Simulation summary

Calculations on ordered LiTa0.5Nb0.5O3 [R3, #146] (R3 ordering, 100% unlike pairs) with MACE-MPA-0+D3(BJ) (machine-learned potential) yield an energy relative to the R3 order with 25% unlike pairs of -43.20 meV/atom.
Calculations on Ga2InScO6 [R3, #146] (R3 ordering, 100% unlike pairs) with revPBE (remark: doubtful: it includes the strain energy of another functional's geometry) yield an energy relative to the R3 order with 25% unlike pairs of 3.958 meV/atom.